crystal; case; method; remark; shortest Sn–Ir interatomic distance [Å]; Bader charge on the tin solute [e]; extra boundary-normal displacement of the grains compared with the clean boundary (positive = expansion) [Å]
Sn at the Σ5 (310)[001] symmetric tilt grain boundary in fcc Ir; substituting for Ir, 4.28 solute atoms per nm²; r²SCAN; the solute changed the boundary's structure; 2.75; 1.08; 0.17